Simulation summary

Within r²SCAN+rVV10, the Cu2ZnGeTe3S(1 0 -1) surface (Cm) is found to have a surface energy of 0.52 J/m2.
Within r²SCAN+U+rVV10, the Ca4MgFe8O17(1 -1 0) surface (P1) is found to have a surface energy of 1.43 J/m2.
the La2Rh2Cd(2 1 1) surface (P4/mbm) was studied in DFT (LDA), where its surface energy equals 1.02 J/m2.
Within DFT-r2SCAN, the W3Cr5(1 2 2) surface (Amm2) is found to have a surface energy of 3.22 J/m2.
Within DFT-r2SCAN, the Hf3O(10-11) surface (R-3c) is found to have a surface energy of 2.24 J/m2.
Within DFT-r2SCAN, the Zr2GeN(20-21) surface (P6_3/mmc) is found to have a surface energy of 1.56 J/m2.
The (100) surface of YPtZn (Pnma) was studied in DFT-r2SCAN, where its surface energy equals 1.40 J/m2.
The (10-10) surface of Ag2Ga (P-62m) was studied in DFT-r2SCAN, where its surface energy equals 0.87 J/m2.
The (106) surface of AgZnGaSe3 (I-42d) was studied in r²SCAN+rVV10, where its surface energy equals 0.54 J/m2.
Within r²SCAN+rVV10, the (110) surface of Nd3Au3Bi4 (I-43d) (another cut) (remark: may be polar) is found to have a surface energy of 1.09 J/m2.
the CuAu-type InGaAs2(1 1 2) surface was studied in DFT-r2SCAN, where its surface energy equals 0.61 J/m2.
the Zn2Si2Sb3P(3 1 -1) surface (C2) was studied in DFT-r2SCAN (remark: may be polar), where its surface energy equals 0.71 J/m2.